DFT results

DFT (r2SCAN) predicts that La2AuSi [P21/m] has an interband contribution to ε2 at 3 eV of 9.5 and an interband contribution to ε2 at 5 eV of 9.3. DFT (r2SCAN) predicts that ScRuSb [Pnma] has an interband contribution to ε2 at 0.5 eV of 13, an interband contribution to ε2 at 0.75 eV of 28, an interband contribution to ε2 at 1 eV of 30, an interband contribution to ε2 at 1.25 eV of 29, an interband contribution to ε2 at 1.5 eV of 22 and an interband contribution to ε2 at 2 eV of 21. DFT (r2SCAN) gives Ca2Rh6B [Fm-3m] an interband contribution to ε2 at 0.5 eV of 71, an interband contribution to ε2 at 0.75 eV of 54, an interband contribution to ε2 at 1 eV of 61, an interband contribution to ε2 at 1.25 eV of 55, an interband contribution to ε2 at 1.5 eV of 29 and an interband contribution to ε2 at 2 eV of 14. DFT (r2SCAN) gives Y2Pt4InSi3 [P-4m2] an interband contribution to ε2 at 0.5 eV of 62, an interband contribution to ε2 at 0.75 eV of 29, an interband contribution to ε2 at 1 eV of 21, an interband contribution to ε2 at 1.25 eV of 17, an interband contribution to ε2 at 1.5 eV of 12 and an interband contribution to ε2 at 2 eV of 11. DFT (r2SCAN) predicts that Ti4Nb4Ru [Fmmm] has an interband contribution to ε2 at 0.5 eV of 129, an interband contribution to ε2 at 0.75 eV of 86, an interband contribution to ε2 at 1 eV of 55, an interband contribution to ε2 at 1.25 eV of 39, an interband contribution to ε2 at 1.5 eV of 33 and an interband contribution to ε2 at 2 eV of 23. DFT (r2SCAN) predicts that Hf2RhIr [Pmmn] has an interband contribution to ε2 at 0.5 eV of 76, an interband contribution to ε2 at 0.75 eV of 40, an interband contribution to ε2 at 1 eV of 34, an interband contribution to ε2 at 1.25 eV of 29, an interband contribution to ε2 at 1.5 eV of 20 and an interband contribution to ε2 at 2 eV of 14. DFT (r2SCAN) predicts that CaPdAl3 [I4mm] has an interband contribution to ε2 at 3 eV of 11 and an interband contribution to ε2 at 5 eV of 4.8. DFT (r2SCAN) predicts that AgGa4 [Imma] has an interband contribution to ε2 at 3 eV of 9.8 and an interband contribution to ε2 at 5 eV of 2.6. DFT (r2SCAN) gives Mg8Rh2Cu [C2/m] an interband contribution to ε2 at 0.5 eV of 68, an interband contribution to ε2 at 0.75 eV of 57, an interband contribution to ε2 at 1 eV of 33, an interband contribution to ε2 at 1.25 eV of 27, an interband contribution to ε2 at 1.5 eV of 20 and an interband contribution to ε2 at 2 eV of 18. DFT (r2SCAN) gives CaTa6Sn6 [P6/mmm] an interband contribution to ε2 at 0.5 eV of 47, an interband contribution to ε2 at 0.75 eV of 50, an interband contribution to ε2 at 1 eV of 44, an interband contribution to ε2 at 1.25 eV of 29, an interband contribution to ε2 at 1.5 eV of 23 and an interband contribution to ε2 at 2 eV of 18. DFT (r2SCAN) predicts that SrNi2Ir [R3m] has an interband contribution to ε2 at 0.5 eV of 59, an interband contribution to ε2 at 0.75 eV of 44, an interband contribution to ε2 at 1 eV of 38, an interband contribution to ε2 at 1.25 eV of 38, an interband contribution to ε2 at 1.5 eV of 33 and an interband contribution to ε2 at 2 eV of 14. DFT (r2SCAN) gives ScMo [Imma] an interband contribution to ε2 at 0.5 eV of 34, an interband contribution to ε2 at 0.75 eV of 26, an interband contribution to ε2 at 1 eV of 28, an interband contribution to ε2 at 1.25 eV of 27, an interband contribution to ε2 at 1.5 eV of 26 and an interband contribution to ε2 at 2 eV of 24. DFT (r2SCAN) predicts that Ta3RuN [Cmcm] has an interband contribution to ε2 at 0.5 eV of 90, an interband contribution to ε2 at 0.75 eV of 46, an interband contribution to ε2 at 1 eV of 34, an interband contribution to ε2 at 1.25 eV of 33, an interband contribution to ε2 at 1.5 eV of 33 and an interband contribution to ε2 at 2 eV of 26. DFT (r2SCAN) gives Co2Ni2Pt [C2/m] an interband contribution to ε2 at 3 eV of 14 and an interband contribution to ε2 at 5 eV of 5.6. DFT (r2SCAN) predicts that Hf2GeAs [P4/mmm] has an interband contribution to ε2 at 3 eV of 16 and an interband contribution to ε2 at 5 eV of 13. DFT (r2SCAN) predicts that SrPdAuSn2 [P4/nmm] has an interband contribution to ε2 at 0.5 eV of 50, an interband contribution to ε2 at 0.75 eV of 38, an interband contribution to ε2 at 1 eV of 24, an interband contribution to ε2 at 1.25 eV of 21, an interband contribution to ε2 at 1.5 eV of 22 and an interband contribution to ε2 at 2 eV of 14. r2SCAN+rVV10 gives Rb2TlSb2 [C2/m] an interband contribution to ε2 at 3 eV of 11 and an interband contribution to ε2 at 5 eV of 5.1. DFT (r2SCAN) predicts that Ti5NbSn2 [I4/mmm] has an interband contribution to ε2 at 3 eV of 14 and an interband contribution to ε2 at 5 eV of 9.8. DFT (r2SCAN) gives HfPtAu [I4mm] an interband contribution to ε2 at 3 eV of 15 and an interband contribution to ε2 at 5 eV of 17. DFT (r2SCAN) gives YRuSb2 [P4/nmm] an interband contribution to ε2 at 0.5 eV of 85, an interband contribution to ε2 at 0.75 eV of 63, an interband contribution to ε2 at 1 eV of 36, an interband contribution to ε2 at 1.25 eV of 22, an interband contribution to ε2 at 1.5 eV of 22 and an interband contribution to ε2 at 2 eV of 15. DFT (r2SCAN) predicts that Mg4Pt2Au [R-3m] has an interband contribution to ε2 at 0.5 eV of 36, an interband contribution to ε2 at 0.75 eV of 37, an interband contribution to ε2 at 1 eV of 40, an interband contribution to ε2 at 1.25 eV of 37, an interband contribution to ε2 at 1.5 eV of 32 and an interband contribution to ε2 at 2 eV of 16. DFT (r2SCAN) predicts that V5Cr4Co [P4/mmm] has an interband contribution to ε2 at 0.5 eV of 59, an interband contribution to ε2 at 0.75 eV of 25, an interband contribution to ε2 at 1 eV of 21, an interband contribution to ε2 at 1.25 eV of 22, an interband contribution to ε2 at 1.5 eV of 21 and an interband contribution to ε2 at 2 eV of 30. DFT (r2SCAN) predicts that Ti4AgGaC2 [P6_3/mmc] has an interband contribution to ε2 at 0.5 eV of 48, an interband contribution to ε2 at 0.75 eV of 57, an interband contribution to ε2 at 1 eV of 35, an interband contribution to ε2 at 1.25 eV of 24, an interband contribution to ε2 at 1.5 eV of 17 and an interband contribution to ε2 at 2 eV of 13. DFT (r2SCAN) predicts that SrScZn2Ga2 [P-3m1] has an interband contribution to ε2 at 0.5 eV of 22, an interband contribution to ε2 at 0.75 eV of 12, an interband contribution to ε2 at 1 eV of 14, an interband contribution to ε2 at 1.25 eV of 16, an interband contribution to ε2 at 1.5 eV of 20 and an interband contribution to ε2 at 2 eV of 22. DFT (r2SCAN) gives Mg2PdIn5 [Cmcm] an interband contribution to ε2 at 3 eV of 6.9 and an interband contribution to ε2 at 5 eV of 2.5. DFT (r2SCAN) gives Zr2AuAl [I4/mmm] an interband contribution to ε2 at 0.5 eV of 52, an interband contribution to ε2 at 0.75 eV of 37, an interband contribution to ε2 at 1 eV of 26, an interband contribution to ε2 at 1.25 eV of 18, an interband contribution to ε2 at 1.5 eV of 15 and an interband contribution to ε2 at 2 eV of 12. DFT (r2SCAN) predicts that Zr3Si2 [P4/mbm] has an interband contribution to ε2 at 0.5 eV of 59, an interband contribution to ε2 at 0.75 eV of 33, an interband contribution to ε2 at 1 eV of 25, an interband contribution to ε2 at 1.25 eV of 19, an interband contribution to ε2 at 1.5 eV of 21 and an interband contribution to ε2 at 2 eV of 18. DFT (r2SCAN) gives Ba2PdPt4Sn3 [P-4m2] an interband contribution to ε2 at 0.5 eV of 73, an interband contribution to ε2 at 0.75 eV of 33, an interband contribution to ε2 at 1 eV of 29, an interband contribution to ε2 at 1.25 eV of 20, an interband contribution to ε2 at 1.5 eV of 14 and an interband contribution to ε2 at 2 eV of 15. r2SCAN+rVV10 predicts that GeAs3 [R-3m] has an interband contribution to ε2 at 3 eV of 27 and an interband contribution to ε2 at 5 eV of 10. DFT (r2SCAN) gives LaRuAl11 [C2/m] an interband contribution to ε2 at 3 eV of 17 and an interband contribution to ε2 at 5 eV of 6.7. DFT (r2SCAN) gives Ca2MgAsN [P4/mmm] an interband contribution to ε2 at 3 eV of 6.3 and an interband contribution to ε2 at 5 eV of 8.3. DFT (r2SCAN) predicts that Mg3RuRh2Sn3 [P-62m] has an interband contribution to ε2 at 3 eV of 9.5 and an interband contribution to ε2 at 5 eV of 8.3.